Task: estimate the r2SCAN meta-GGA result for TaGeSi (P4/nmm, No. 129).
Answer: R at λ = 450 nm 48 %, R at λ = 550 nm 44 %, R at λ = 633 nm 41 % and R at λ = 650 nm 40 %

Q: What does r2SCAN meta-GGA give for Ta₂VIr (P4₂/mmc, No. 131)?
A: The avg. Im ε_inter for λ from 800 to 2500 nm is 56.

Q: What does r2SCAN meta-GGA give for Cu2U3S7 (P63)?
A: The average volume of copper atoms by Bader partitioning is 12.1 Å^3, the average volume of uranium atoms by Bader partitioning is 19.1 Å^3 and the average volume of sulfur atoms by Bader partitioning is 22.3 Å^3.

Q: What does r2SCAN+rVV10 give for AlC4N2H4Br3 (C2/c)?
A: The electron effective mass me* at 5° from a is 3.4 m_e, the effective electron mass in the b direction is 4.0 m_e and the effective electron mass at 5° to the ab-plane normal is 30 m_e.

Task: estimate the r2SCAN+rVV10 result for Rb₂Ba(SeO₃)₂ (R3̄m, No. 166).
Answer: electron occupation of the 2p subshell per oxygen atom 5.1 and VBM-referenced center of mass of the occupied O 2p partial DOS -2.13 eV

Task: estimate the r2SCAN+U result for Cs₂UF₆ (Immm, No. 71).
Answer: E_hull 8 meV atom⁻¹ and theoretical density 5.37 g/cc

Q: What does r2SCAN+rVV10 give for RaPbBr4 (P4/mmm)?
A: The magnitude of e²qQ/h at the Br site is 61.0 MHz and the highest Br NQR frequency is 34.7 MHz.

Task: estimate the r2SCAN+U result for Tl₂CeInCl₆ (P2₁/c, No. 14).
Answer: magnitude of the Ce spin magnetic moment with spin-orbit coupling 0.98 μB and net μ_spin (SOC) 0.99 μB per formula unit